{"compound": "SrBiTaO6", "space_group": "P-31c", "method": "HSE06 hybrid DFT", "computed least direct gap [eV]": 3.19, "computed band gap with spin-orbit coupling [eV]": 3.13, "computed least direct gap with spin-orbit coupling [eV]": 3.21}
{"compound": "C10H4I2O3", "space_group": "P-1, no. 2", "method": "HSE06 hybrid DFT", "computed least direct gap [eV]": 3.11, "computed band gap with spin-orbit coupling [eV]": 2.95, "computed least direct gap with spin-orbit coupling [eV]": 3.03}
{"compound": "TiS3", "space_group": "Cmcm, no. 63", "method": "GW (G0W0 from r2SCAN)", "computed least direct gap [eV]": 1.04, "quasiparticle weight at valence top": 0.73, "quasiparticle weight at conduction bottom": 0.71, "experiment": "TiS3 (P21/m): band gap 1.3 eV"}
{"compound": "Ba6Zn7F26", "space_group": "C2/m, no. 12", "method": "HSE06 hybrid DFT", "computed least direct gap [eV]": 7.10, "computed band gap with spin-orbit coupling [eV]": 6.98}
{"compound": "C2H2O4Pb", "space_group": "P212121, no. 19", "method": "HSE06 hybrid DFT", "computed least direct gap [eV]": 5.23, "computed band gap with spin-orbit coupling [eV]": 4.71, "computed least direct gap with spin-orbit coupling [eV]": 4.73}
{"compound": "Cu2HfSe3", "space_group": "C2/m, no. 12", "method": "HSE06 hybrid DFT", "computed least direct gap [eV]": 1.48, "computed band gap with spin-orbit coupling [eV]": 1.21, "computed least direct gap with spin-orbit coupling [eV]": 1.46}
{"compound": "Na2Ni(SeO3)2", "space_group": "P-3, no. 147", "method": "r2SCAN+U", "computed least direct gap [eV]": 4.04}
{"compound": "MnPtAsO6", "space_group": "C2/c, no. 15", "method": "HSE06 hybrid DFT", "computed least direct gap [eV]": 1.33}
{"compound": "Rb2MgNp2Se6", "space_group": "C2/m", "method": "r2SCAN+rVV10", "computed least direct gap [eV]": 1.43, "computed band gap with spin-orbit coupling [eV]": 1.15}
{"compound": "NaAuBr4", "space_group": "P21/c", "method": "HSE06 hybrid DFT", "computed least direct gap [eV]": 2.08, "computed band gap with spin-orbit coupling [eV]": 2.01, "computed least direct gap with spin-orbit coupling [eV]": 2.01}
{"compound": "ZnPuF6", "space_group": "Fm-3m, no. 225", "method": "HSE06 hybrid DFT", "computed least direct gap [eV]": 3.95}
{"compound": "BaBi7Ti6O24", "space_group": "P1, no. 1", "method": "HSE06 hybrid DFT", "computed least direct gap [eV]": 1.16, "computed band gap with spin-orbit coupling [eV]": 0.87}
{"compound": "Sr2GeSe3", "space_group": "C2/c, no. 15", "method": "HSE06 hybrid DFT", "computed least direct gap [eV]": 2.92, "computed band gap with spin-orbit coupling [eV]": 2.78}
{"compound": "C7H10NO5P", "space_group": "P-1, no. 2", "method": "HSE06 hybrid DFT", "computed least direct gap [eV]": 4.67, "computed band gap with spin-orbit coupling [eV]": 4.49}
{"compound": "AgBiS2", "space_group": "R-3m, no. 166", "method": "HSE06 hybrid DFT", "computed least direct gap [eV]": 1.85, "computed band gap with spin-orbit coupling [eV]": 0.68, "computed least direct gap with spin-orbit coupling [eV]": 1.37, "experiment": "AgBiS2 (phase not stated): band gap 0.9 eV (reflectivity)"}
{"compound": "BiSF", "space_group": "P3m1, no. 156", "method": "HSE06 hybrid DFT", "computed least direct gap [eV]": 2.19, "computed band gap with spin-orbit coupling [eV]": 1.49, "computed least direct gap with spin-orbit coupling [eV]": 1.51}
{"compound": "rhombohedral BS", "method": "GW (G0W0 from r2SCAN)", "computed least direct gap [eV]": 4.79, "quasiparticle weight at valence top": 0.80, "quasiparticle weight at conduction bottom": 0.81}
{"compound": "β′-Mg9Si5", "method": "HSE06 hybrid DFT", "computed least direct gap [eV]": 0.45, "computed band gap with spin-orbit coupling [eV]": 0.17, "computed least direct gap with spin-orbit coupling [eV]": 0.47}
{"compound": "CsK2ZrCl8", "space_group": "P2/m, no. 10", "method": "r2SCAN+rVV10", "computed least direct gap [eV]": 0.54}
{"compound": "NaBiCd2Cl8", "space_group": "P2/m, no. 10", "method": "HSE06 hybrid DFT", "computed least direct gap [eV]": 4.18, "computed band gap with spin-orbit coupling [eV]": 3.29, "computed least direct gap with spin-orbit coupling [eV]": 3.42}
{"compound": "Sc(HCO2)3", "space_group": "R-3c, no. 167", "method": "HSE06 hybrid DFT", "computed least direct gap [eV]": 5.56, "computed band gap with spin-orbit coupling [eV]": 5.54}
{"compound": "Pb2CuNpO8", "space_group": "C2/m, no. 12", "method": "HSE06 hybrid DFT", "computed least direct gap [eV]": 2.17}
{"compound": "YbAtF", "space_group": "P4/nmm, no. 129", "method": "HSE06 hybrid DFT", "computed least direct gap [eV]": 2.66, "computed band gap with spin-orbit coupling [eV]": 2.01, "computed least direct gap with spin-orbit coupling [eV]": 2.03}
{"compound": "K2ReI6", "space_group": "P21/c, no. 14", "method": "HSE06 hybrid DFT", "computed least direct gap [eV]": 2.33}